Simulation summary

Pd8Ba4PN3Sb4 (No. 107) | PBEsol (remark: doubtful: the cell and its end members may not have kept one structure) | mixing enthalpy with respect to P4mm BaPd2PSb and P4mm BaPd2NSb: 29.04 meV atom⁻¹